First-principles data

When RbBa2Cr2Cl11 [I4/mmm] is calculated with r²SCAN+U+rVV10 shifted to the HSE06 gap, the long-wavelength index of refraction is 1.81, the high-frequency dielectric constant is 3.26, the RI at 589 nm is 1.85, the birefringence Δn at long wavelengths is 0.007, the optical birefringence at 589 nm is 0.010 and the Abbe value is 26. We ran r²SCAN shifted to the HSE06 gap on Ca4Cu5O10 [Cmme, no. 67] and found that its long-wavelength index of refraction is 2.33, its high-frequency dielectric constant is 5.44, its RI at 589 nm is 2.43, its birefringence Δn at long wavelengths is 0.835, its optical birefringence at 589 nm is 1.005 and its photon energy at which the direct absorption coefficient reaches 1 μm⁻¹ is 1.89 eV. We ran r²SCAN shifted to the HSE06 gap on LiPaNpO6 [P-31c, no. 163] and found that its long-wavelength index of refraction is 2.21, its high-frequency dielectric constant is 4.90, its RI at 589 nm is 2.29, its birefringence Δn at long wavelengths is 0.022, its optical birefringence at 589 nm is 0.027 and its Abbe value is 20. When Na2MgSiO4 (isometric) is measured, the refractive index is 1.523 (at 589 nm). When Na2MgSiO4 [Pna2_1, no. 33] is calculated with r²SCAN shifted to the HSE06 gap, the long-wavelength index of refraction is 1.53, the high-frequency dielectric constant is 2.35, the RI at 589 nm is 1.55, the birefringence Δn at long wavelengths is 0.007, the optical birefringence at 589 nm is 0.007 and the Abbe value is 59. When Mg3Ni3PdO8 [R-3m] is calculated with r²SCAN+U shifted to the HSE06 gap, the long-wavelength index of refraction is 2.09, the high-frequency dielectric constant is 4.36, the RI at 589 nm is 2.16, the birefringence Δn at long wavelengths is 0.014, the optical birefringence at 589 nm is 0.011 and the Abbe value is 20. We ran r²SCAN shifted to the HSE06 gap on CsAcTa2O7 [P4/mmm, no. 123] and found that its long-wavelength index of refraction is 1.95, its high-frequency dielectric constant is 3.80, its RI at 589 nm is 1.98, its birefringence Δn at long wavelengths is 0.055, its optical birefringence at 589 nm is 0.054 and its Abbe value is 40. When Ba2Bi2O7 [Imma, no. 74] is calculated with r²SCAN shifted to the HSE06 gap, the long-wavelength index of refraction is 2.19, the high-frequency dielectric constant is 4.81, the RI at 589 nm is 2.46, the birefringence Δn at long wavelengths is 0.031, the optical birefringence at 589 nm is 0.104 and the photon energy at which the direct absorption coefficient reaches 1 μm⁻¹ is 2.03 eV. When CsLiUF8 [I-4, no. 82] is calculated with r²SCAN shifted to the HSE06 gap, the long-wavelength index of refraction is 1.59, the high-frequency dielectric constant is 2.53, the RI at 589 nm is 1.63, the birefringence Δn at long wavelengths is 0.038, the optical birefringence at 589 nm is 0.042 and the Abbe value is 23. When Na2MoCl6 [R-3, no. 148] is calculated with r²SCAN+U+rVV10 shifted to the HSE06 gap, the long-wavelength index of refraction is 1.95, the high-frequency dielectric constant is 3.78, the RI at 589 nm is 2.00, the birefringence Δn at long wavelengths is 0.004, the optical birefringence at 589 nm is 0.076 and the photon energy at which the direct absorption coefficient reaches 1 μm⁻¹ is 1.64 eV. We ran r²SCAN+rVV10 shifted to the HSE06 gap on BaSrMgAsP [Cmc2_1, no. 36] and found that its long-wavelength index of refraction is 2.78, its high-frequency dielectric constant is 7.71, its RI at 589 nm is 3.39, its birefringence Δn at long wavelengths is 0.056, its optical birefringence at 589 nm is 0.081 and its photon energy at which the direct absorption coefficient reaches 1 μm⁻¹ is 2.02 eV. We ran r²SCAN shifted to the HSE06 gap on AgAuGa2S4 [I-4, no. 82] and found that its long-wavelength index of refraction is 2.60, its high-frequency dielectric constant is 6.75, its RI at 589 nm is 2.86, its birefringence Δn at long wavelengths is 0.071, its optical birefringence at 589 nm is 0.189 and its photon energy at which the direct absorption coefficient reaches 1 μm⁻¹ is 1.72 eV. We ran r²SCAN shifted to the HSE06 gap on RaGdF5 [C2/c, no. 15] and found that its long-wavelength index of refraction is 1.55, its high-frequency dielectric constant is 2.40, its RI at 589 nm is 1.56, its birefringence Δn at long wavelengths is 0.014, its optical birefringence at 589 nm is 0.014 and its Abbe value is 110. When ordered Cs0.5K0.5MgP [P4mm, no. 99] is calculated with r²SCAN+rVV10 shifted to the HSE06 gap, the long-wavelength index of refraction is 2.45, the high-frequency dielectric constant is 6.01, the RI at 589 nm is 2.72, the birefringence Δn at long wavelengths is 0.006, the optical birefringence at 589 nm is 0.033 and the photon energy at which the direct absorption coefficient reaches 1 μm⁻¹ is 2.39 eV. When C15H12N2OS [P-1] is calculated with r²SCAN+rVV10 shifted to the HSE06 gap, the long-wavelength index of refraction is 2.03, the high-frequency dielectric constant is 4.12, the RI at 589 nm is 2.29, the birefringence Δn at long wavelengths is 0.807, the optical birefringence at 589 nm is 1.283 and the photon energy at which the direct absorption coefficient reaches 1 μm⁻¹ is 2.74 eV. We ran r²SCAN shifted to the HSE06 gap on Cm2ReO5 [I4/m, no. 87] and found that its long-wavelength index of refraction is 2.44, its high-frequency dielectric constant is 5.96, its RI at 589 nm is 2.69, its birefringence Δn at long wavelengths is 0.138, its optical birefringence at 589 nm is 0.080 and its photon energy at which the direct absorption coefficient reaches 1 μm⁻¹ is 2.15 eV. We ran r²SCAN+U+rVV10 shifted to the HSE06 gap on CsRbFeBr4 [P-1] and found that its long-wavelength index of refraction is 1.73, its high-frequency dielectric constant is 3.00, its RI at 589 nm is 1.76, its birefringence Δn at long wavelengths is 0.015, its optical birefringence at 589 nm is 0.016 and its Abbe value is 30. We ran r²SCAN shifted to the HSE06 gap on TbY3S6 [P2_1/m, no. 11] and found that its long-wavelength index of refraction is 2.48, its high-frequency dielectric constant is 6.16, its RI at 589 nm is 2.65, its birefringence Δn at long wavelengths is 0.027, its optical birefringence at 589 nm is 0.037 and its photon energy at which the direct absorption coefficient reaches 1 μm⁻¹ is 2.57 eV. When Cs2K3NaCl6 [C2/m, no. 12] is calculated with r²SCAN+rVV10 shifted to the HSE06 gap, the long-wavelength index of refraction is 1.57, the high-frequency dielectric constant is 2.46, the RI at 589 nm is 1.59, the birefringence Δn at long wavelengths is 0.002, the optical birefringence at 589 nm is 0.002 and the Abbe value is 48. When Sr6As3N [P21/c] is calculated with r²SCAN+rVV10 shifted to the HSE06 gap, the long-wavelength index of refraction is 2.71, the high-frequency dielectric constant is 7.32, the RI at 589 nm is 3.39, the birefringence Δn at long wavelengths is 0.075, the optical birefringence at 589 nm is 0.423 and the photon energy at which the direct absorption coefficient reaches 1 μm⁻¹ is 1.46 eV. We ran r²SCAN shifted to the HSE06 gap on Ag2BiGaS4 [Pmn2_1, no. 31] and found that its long-wavelength index of refraction is 2.65, its high-frequency dielectric constant is 7.04, its RI at 589 nm is 2.96, its birefringence Δn at long wavelengths is 0.336, its optical birefringence at 589 nm is 0.550 and its photon energy at which the direct absorption coefficient reaches 1 μm⁻¹ is 2.37 eV. We ran r²SCAN+rVV10 shifted to the HSE06 gap on Cs2Mo2O7 (caesium dimolybdate) [C2/m, no. 12] and found that its long-wavelength index of refraction is 1.78, its high-frequency dielectric constant is 3.18, its RI at 589 nm is 1.82, its birefringence Δn at long wavelengths is 0.115, its optical birefringence at 589 nm is 0.124 and its Abbe value is 31. When Na2MoF8 [P1, no. 1] is calculated with r²SCAN shifted to the HSE06 gap, the long-wavelength index of refraction is 1.60, the high-frequency dielectric constant is 2.57, the RI at 589 nm is 1.63, the birefringence Δn at long wavelengths is 0.019, the optical birefringence at 589 nm is 0.019 and the Abbe value is 36. We ran r²SCAN+rVV10 shifted to the HSE06 gap on C18H12Br2S4 [P2_1/c, no. 14] and found that its long-wavelength index of refraction is 2.10, its high-frequency dielectric constant is 4.42, its RI at 589 nm is 2.55, its birefringence Δn at long wavelengths is 0.294, its optical birefringence at 589 nm is 0.814 and its photon energy at which the direct absorption coefficient reaches 1 μm⁻¹ is 2.48 eV. When NaPb2MnF11 [C2/m, no. 12] is calculated with r²SCAN+U shifted to the HSE06 gap, the long-wavelength index of refraction is 1.74, the high-frequency dielectric constant is 3.02, the RI at 589 nm is 2.16, the birefringence Δn at long wavelengths is 0.157, the optical birefringence at 589 nm is 0.575 and the photon energy at which the direct absorption coefficient reaches 1 μm⁻¹ is 1.74 eV. When CsNaSbCl6 [P312, no. 149] is calculated with r²SCAN+rVV10 shifted to the HSE06 gap, the long-wavelength index of refraction is 1.77, the high-frequency dielectric constant is 3.12, the RI at 589 nm is 1.79, the birefringence Δn at long wavelengths is 0.038, the optical birefringence at 589 nm is 0.022 and the photon energy at which the direct absorption coefficient reaches 1 μm⁻¹ is 1.01 eV. When TlSr2YCu2O7 [P4/mmm] is calculated with r²SCAN shifted to the HSE06 gap, the long-wavelength index of refraction is 2.34, the high-frequency dielectric constant is 5.47, the RI at 589 nm is 2.54, the birefringence Δn at long wavelengths is 0.103, the optical birefringence at 589 nm is 0.223 and the photon energy at which the direct absorption coefficient reaches 1 μm⁻¹ is 3.02 eV. We ran r²SCAN+rVV10 shifted to the HSE06 gap on C7H7MnN7O [Cc, no. 9] and found that its long-wavelength index of refraction is 1.86, its high-frequency dielectric constant is 3.46, its RI at 589 nm is 1.94, its birefringence Δn at long wavelengths is 0.169, its optical birefringence at 589 nm is 0.168 and its photon energy at which the direct absorption coefficient reaches 1 μm⁻¹ is 2.51 eV. We ran r²SCAN shifted to the HSE06 gap + spin-orbit coupling on CsPb2F5 [I4/mmm, no. 139] and found that its long-wavelength index of refraction is 1.83, its high-frequency dielectric constant is 3.33, its RI at 589 nm is 1.87, its birefringence Δn at long wavelengths is 0.072, its optical birefringence at 589 nm is 0.085 and its Abbe value is 24. When In2PoS4 [I4/m] is calculated with r²SCAN+rVV10 shifted to the HSE06 gap, the long-wavelength index of refraction is 2.67, the high-frequency dielectric constant is 7.12, the RI at 589 nm is 2.92, the birefringence Δn at long wavelengths is 0.347, the optical birefringence at 589 nm is 0.488 and the photon energy at which the direct absorption coefficient reaches 1 μm⁻¹ is 2.67 eV. We ran r²SCAN shifted to the HSE06 gap on NaCu3F7 [C2/c, no. 15] and found that its long-wavelength index of refraction is 1.54, its high-frequency dielectric constant is 2.37, its RI at 589 nm is 1.56, its birefringence Δn at long wavelengths is 0.082, its optical birefringence at 589 nm is 0.090 and its Abbe value is 40. We ran r²SCAN shifted to the HSE06 gap on Rb3TeF8 [I-42m, no. 121] and found that its long-wavelength index of refraction is 1.69, its high-frequency dielectric constant is 2.84, its RI at 589 nm is 1.36, its birefringence Δn at long wavelengths is 0.101, its optical birefringence at 589 nm is 0.134 and its photon energy at which the direct absorption coefficient reaches 1 μm⁻¹ is 1.50 eV. We ran r²SCAN shifted to the HSE06 gap + spin-orbit coupling on AgBi(SeO4)2 [I-4] and found that its long-wavelength index of refraction is 2.12, its high-frequency dielectric constant is 4.48, its RI at 589 nm is 2.20, its birefringence Δn at long wavelengths is 0.016, its optical birefringence at 589 nm is 0.012 and its Abbe value is 16.